First-principles data

Crystal, Space group, Case, Method, Remark, Result
lutetium copper oxide (LuCuO3), Pnma, -, MACE-MPA-0 (machine-learned potential), -, B0 102 GPa
Hg2Zn3Te5, Cm, "Ga substituting for Hg (site 1 of 2), 1 in 6", DFT-HSE06, -, theoretical maximum gap around the Fermi energy 0.600 eV; theoretical electronic gap between occupied and empty levels 0.000 eV
Mn2Pd6Ag intermetallic, C2/m, "(100) surface plane, film 8.2 angstroms in thickness", DFT-PBEsol, not the ground state, WF 4.5 eV
hexagonal C40 titanium disilicide, -, "Ta-on-Ti substitution (TaTi), 11.1% Ta-doped", LAK, -, DOS within ~0.4 eV of EF 0.339 states/eV per atom
calcium ruthenium oxide (CaRuO4), I41, "neutral native O interstitial (O_i), calculated in a cell of 24 atoms", PBEsol+DMFT, -, largest paramagnetic-state d-shell local moment at long times 1.404 μB; largest instantaneous d-shell magnetic moment 2.035 μB
rubidium sodium iridium fluoride (RbNaIrF6), P312, "neutral interstitial Li (Li_i), 27 atoms per supercell, pure elements as reference", r2SCAN+D3(BJ), -, formation enthalpy -3.5 eV
zirconium rhodium germanide (Zr4RhGe), I422, "(100) surface plane, film 6.5 angstroms in thickness", DFT-PBEsol, -, DOS within ~0.2 eV of EF 1.058 states/eV per atom
ordered In0.8Al0.2N, I-4m2, -, DFT-PBEsol, -, B0 147 GPa